| Compound | Case | Theory | Remark | Change in adsorption energy relative to the clean surface (positive = weaker binding) [eV] |
|---|---|---|---|---|
| atomic H adsorbed on Ir(111) precovered with 1.9 (MeCp) per nm² | 1.61 nm² cell | r²SCAN+rVV10//rev-vdW-DF2 | the same calculation in rev-vdW-DF2 missed its lab check on clean surfaces; the clean surface's cell may differ in width | 0.07 |
| atomic H adsorbed on Ni-terminated δ-Ni2Si(100) (axes b < a < c) precovered with 1.9 (EtCp) per nm² | 1.57 nm² of surface per periodic cell | RPBE//rev-vdW-DF2 | the same calculation in rev-vdW-DF2 missed its lab check on clean surfaces; the clean surface's cell may differ in width | 0.25 |
| SiH₄* on Cl-precovered Mo(110), 8.9 Cl nm⁻² | 1.12 nm² of surface per periodic cell | r²SCAN+rVV10//rev-vdW-DF2 | the same calculation in rev-vdW-DF2 missed its lab check on clean surfaces; an adsorbed state may be short-lived; it may split as it lands; it binds differently on the clean surface | 2.59 |
| CO₂* on O-precovered Ru(0001), 9.8 O nm⁻² | 1.02 nm² of surface per periodic cell | RPBE//rev-vdW-DF2 | the same calculation in rev-vdW-DF2 missed its lab check on clean surfaces; it binds differently on the clean surface | -0.29 |